Computed values

Within optPBE-vdW, Mo substituting for Nb in GaNbO4 (space group P2/c) (1 in 8) is found to have a calculated largest energy gap near the Fermi level of 2.443 eV and a calculated energy gap between occupied and unoccupied states of 0.200 eV.

The neutral sulfur vacancy (VS) (site 2 of 5) in Zr<sub>2</sub>Hf<sub>2</sub>S<sub>5</sub>Se<sub>3</sub> (space group P3m1) (supercell size: 36 atoms) was studied in PBEsol (remark: doubtful), where its net magnetic moment of the simulation cell (spin only) equals 0.123 μB and its maximum site-projected spin moment equals 0.036 μB.

V substituting for Si in orthorhombic Ba2SiO4 (space group Pnma) (1 in 4) was studied in HSE06, where its lattice parameter a equals 7.539 Å, its unit cell dimension b equals 5.849 Å, its lattice constant c equals 10.36 Å, its average distance from the impurity site to the 4 nearest atoms equals 1.768 Å and its atomic volume change ΔΩ/Ω<sub>0</sub> equals 1.896 %.

A slab cut parallel to the (101) plane of Fe<sub>8</sub>N (roughly 8 Å in thickness, outermost Fe sites occupied by Al) was studied in PBEsol+DMFT, where its largest long-lived d-shell local moment in the paramagnetic state equals 2.602 μB and its maximum short-time (τ = 0) d-shell moment equals 2.798 μB.

Within r2SCAN, Al<sub>3</sub>Pd<sub>4</sub>Zr (space group R-3m) is found to have a lattice parameter a of 4.317 Å and a lattice constant c of 23.16 Å.

The (10-10) facet of Mo<sub>3</sub>V<sub>2</sub>Nb<sub>4</sub> (space group P-3m1) (d<sub>slab</sub> = 3.9 Å) was studied in PBEsol, where its electron work function equals 4.19 eV.

Within r2SCAN, CrRe<sub>4</sub>Si<sub>3</sub> (space group I4/mcm) is found to have a lattice parameter a of 9.407 Å, a lattice constant c of 4.737 Å, a volumetric mass density of 13.96 g/cc, an average nearest-neighbor distance ⟨d<sub>NN</sub>⟩ of 2.448 Å and a Cr–neighbour distance averaged over the 6 closest atoms of 2.458 Å.

Within GAM, Si substituting for Ga in In5GaP2As4 (space group P3m1) (1 in 4) (remark: doubtful: the moment doesn't fit the electron count, so bands are partly filled on this k-mesh) is found to have a net magnetic moment of the simulation cell (spin only) of 0.556 μB and a maximum site-projected spin moment of 0.035 μB.

Within MS2, B2 WMo is found to have a volume per atom of 15.6 Å3/atom.

The neutral nitrogen vacancy (VN) (site 6 of 6) in Al<sub>3</sub>GaSc<sub>2</sub>N<sub>6</sub> (space group P3m1) (supercell size: 48 atoms) was studied in HSE06, where its calculated largest energy gap near the Fermi level equals 1.308 eV and its calculated energy gap between occupied and unoccupied states equals 0.000 eV.

Within PET-OMat-S (machine-learned potential), arsenic on the tellurium site (AsTe) (site 2 of 4) in MoWS<sub>2</sub>Te<sub>2</sub> (space group Pm) (1 out of 8) (remark: doubtful: it includes the strain energy of another functional's geometry) is found to have a ΔE<sub>sub</sub> of 0.52 eV.

Within sX-LDA, an isolated sheet of Zr<sub>2</sub>Hf<sub>3</sub>S<sub>5</sub>Se<sub>5</sub> (space group Cm) (2-layer slab) (remark: doubtful) is found to have an IP of 6.41 eV.